First-principles data

compound	symmetry	experimental value	functional	heat of formation [eV per atom]
WS2	P63/mmc	formation enthalpy -259.4 kJ/mol, or -0.8962 eV/atom (hexagonal, 298 K)	LDA	-1.04